According to r²SCAN+rVV10, Cu3Pt3Te8 (space group R-3m) has an imaginary dielectric function ε2 (interband only) at 3 eV of 8.8 and an imaginary dielectric function ε2 (interband only) at 5 eV of 10.
At the r²SCAN+rVV10 level, Bi2SbTe (space group R-3m) shows an imaginary dielectric function ε2 (interband only) at 3 eV of 2.8 and an imaginary dielectric function ε2 (interband only) at 5 eV of 0.76.
At the r²SCAN level, HoMn12 (space group I-4m2) shows an imaginary dielectric function ε2 (interband only) at 0.5 eV of 32, an imaginary dielectric function ε2 (interband only) at 0.75 eV of 42, an imaginary dielectric function ε2 (interband only) at 1 eV of 35, an imaginary dielectric function ε2 (interband only) at 1.25 eV of 33, an imaginary dielectric function ε2 (interband only) at 1.5 eV of 27 and an imaginary dielectric function ε2 (interband only) at 2 eV of 17.
According to r²SCAN, TiPdP (space group P-62m) has an imaginary dielectric function ε2 (interband only) at 0.5 eV of 32, an imaginary dielectric function ε2 (interband only) at 0.75 eV of 25, an imaginary dielectric function ε2 (interband only) at 1 eV of 29, an imaginary dielectric function ε2 (interband only) at 1.25 eV of 23, an imaginary dielectric function ε2 (interband only) at 1.5 eV of 21 and an imaginary dielectric function ε2 (interband only) at 2 eV of 25.
According to r²SCAN, LaMg2AgAu4 (space group R-3m) has an imaginary dielectric function ε2 (interband only) at 0.5 eV of 53, an imaginary dielectric function ε2 (interband only) at 0.75 eV of 45, an imaginary dielectric function ε2 (interband only) at 1 eV of 40, an imaginary dielectric function ε2 (interband only) at 1.25 eV of 34, an imaginary dielectric function ε2 (interband only) at 1.5 eV of 26 and an imaginary dielectric function ε2 (interband only) at 2 eV of 22.
According to r²SCAN, Ca4InSi3 (space group Pmm2) has an imaginary dielectric function ε2 (interband only) at 0.5 eV of 4.0, an imaginary dielectric function ε2 (interband only) at 0.75 eV of 7.8, an imaginary dielectric function ε2 (interband only) at 1 eV of 11, an imaginary dielectric function ε2 (interband only) at 1.25 eV of 7.8, an imaginary dielectric function ε2 (interband only) at 1.5 eV of 9.6 and an imaginary dielectric function ε2 (interband only) at 2 eV of 13.
According to r²SCAN, TbAu2Al2 (space group P4/nmm) has an imaginary dielectric function ε2 (interband only) at 0.5 eV of 53, an imaginary dielectric function ε2 (interband only) at 0.75 eV of 30, an imaginary dielectric function ε2 (interband only) at 1 eV of 25, an imaginary dielectric function ε2 (interband only) at 1.25 eV of 25, an imaginary dielectric function ε2 (interband only) at 1.5 eV of 19 and an imaginary dielectric function ε2 (interband only) at 2 eV of 11.
According to r²SCAN, BaRu2Ge2 (space group I4/mmm) has an imaginary dielectric function ε2 (interband only) at 0.5 eV of 39, an imaginary dielectric function ε2 (interband only) at 0.75 eV of 24, an imaginary dielectric function ε2 (interband only) at 1 eV of 15, an imaginary dielectric function ε2 (interband only) at 1.25 eV of 11, an imaginary dielectric function ε2 (interband only) at 1.5 eV of 14 and an imaginary dielectric function ε2 (interband only) at 2 eV of 12.
At the r²SCAN+rVV10 level, Tl4TeSe2 (space group Cmcm) shows an imaginary dielectric function ε2 (interband only) at 0.5 eV of 14, an imaginary dielectric function ε2 (interband only) at 0.75 eV of 10, an imaginary dielectric function ε2 (interband only) at 1 eV of 9.2, an imaginary dielectric function ε2 (interband only) at 1.25 eV of 12, an imaginary dielectric function ε2 (interband only) at 1.5 eV of 11 and an imaginary dielectric function ε2 (interband only) at 2 eV of 9.0.
According to r²SCAN, SrRhV2O8 (space group P-3m1) has an imaginary dielectric function ε2 (interband only) at 3 eV of 0.59 and an imaginary dielectric function ε2 (interband only) at 5 eV of 5.6.
At the r²SCAN level, Ti3Rh2Pd3 (space group P-62m) shows an imaginary dielectric function ε2 (interband only) at 0.5 eV of 68, an imaginary dielectric function ε2 (interband only) at 0.75 eV of 75, an imaginary dielectric function ε2 (interband only) at 1 eV of 48, an imaginary dielectric function ε2 (interband only) at 1.25 eV of 30, an imaginary dielectric function ε2 (interband only) at 1.5 eV of 26 and an imaginary dielectric function ε2 (interband only) at 2 eV of 21.
According to r²SCAN, MnRhSn (space group P6_3/mmc) has an imaginary dielectric function ε2 (interband only) at 0.5 eV of 20, an imaginary dielectric function ε2 (interband only) at 0.75 eV of 10, an imaginary dielectric function ε2 (interband only) at 1 eV of 9.9, an imaginary dielectric function ε2 (interband only) at 1.25 eV of 13, an imaginary dielectric function ε2 (interband only) at 1.5 eV of 18 and an imaginary dielectric function ε2 (interband only) at 2 eV of 14.
At the r²SCAN level, Ba2Ir5B4 (space group Fmmm) shows an imaginary dielectric function ε2 (interband only) at 0.5 eV of 26, an imaginary dielectric function ε2 (interband only) at 0.75 eV of 17, an imaginary dielectric function ε2 (interband only) at 1 eV of 17, an imaginary dielectric function ε2 (interband only) at 1.25 eV of 18, an imaginary dielectric function ε2 (interband only) at 1.5 eV of 20 and an imaginary dielectric function ε2 (interband only) at 2 eV of 18.
According to r²SCAN, Sr2AgZn7 (space group P-4m2) has an imaginary dielectric function ε2 (interband only) at 3 eV of 4.5 and an imaginary dielectric function ε2 (interband only) at 5 eV of 4.1.
According to r²SCAN, Ba2PdPt3As4 (space group P-4m2) has an imaginary dielectric function ε2 (interband only) at 3 eV of 8.0 and an imaginary dielectric function ε2 (interband only) at 5 eV of 7.4.
According to r²SCAN, Ca2PdPt3 (space group R-3m) has an imaginary dielectric function ε2 (interband only) at 3 eV of 11 and an imaginary dielectric function ε2 (interband only) at 5 eV of 4.8.